DFT results

Formula; Symmetry; Case; Functional; Remark; Result
gallium(III) antimonide; Immm, No. 71; -; PBEsol; -; "density of states N(E) averaged over approximately E_F ± 0.2 eV 0.409 states/eV per atom; Fermi velocity averaged over the Fermi surface 12.08 10⁵ m/s"
W2Si3C5; P3m1; -; revTPSS; -; density of states N(E) averaged over approximately E_F ± 0.2 eV 0.346 states/eV per atom
NiPdSi; P3m1, No. 156; +1.5% [1-100] uniaxial strain; AM05+SOC; -; density of states N(E) averaged over approximately E_F ± 0.2 eV 0.507 states/eV per atom
NbBiPb2O6; P4/mmm, No. 123; -; LAK; -; density of states N(E) averaged over approximately E_F ± 0.2 eV 0.170 states/eV per atom
Pt2HfSe6; P-3m1, No. 164; -; LDA; -; density of states N(E) averaged over approximately E_F ± 0.2 eV 0.141 states/eV per atom
Ru3LaSi2; P6/mmm, No. 191; -1.5% [0001] uniaxial strain; r2SCAN+SOC; doubtful: it relaxed to a cell whose proportions differ from the given one's by over 8%; "density of states N(E) averaged over approximately E_F ± 0.2 eV 0.285 states/eV per atom; E(ε) − E(0) 3.058 meV atom⁻¹; tension-positive uniaxial stress -4.009 GPa"
RuMo; P-6m2, No. 187; +0.8% biaxial strain parallel to (0001); PBE; -; "density of states N(E) averaged over approximately E_F ± 0.2 eV 0.991 states/eV per atom; Fermi velocity averaged over the Fermi surface 4.661 10⁵ m/s; half-trace of the in-plane stress tensor (compression negative) 4.156 GPa"
SiSn; I-4m2, No. 119; -; PBEsol; -; "density of states N(E) averaged over approximately E_F ± 0.2 eV 0.398 states/eV per atom; Fermi velocity averaged over the Fermi surface 12.55 10⁵ m/s"